Simulation summary

an unsupported 8-cation-layer ZrO2 (101) slab cleaved from the tetragonal P42/nmc phase (Miller indices based on a 3.6 × 3.6 × 5.2 Å unit cell, relaxed in-plane lattice constants, areas taken before relaxation, unpassivated) was studied in one-shot HSE06 on r²SCAN+rVV10 orbitals and geometries (remark: not checked against measurements; the k-mesh can miss a band edge), where its electron affinity (from the bulk band edge, mean of both faces) equals 2.56 eV.
Within r²SCAN+rVV10, anatase TiO2 (110) (bulk I41/amd, free-standing slab, 10 cation layers) (zero adsorbate coverage) (remark: not checked against measurements; the k-mesh can miss a band edge) is found to have an electron affinity (from the bulk band edge, mean of both faces) of 4.74 eV.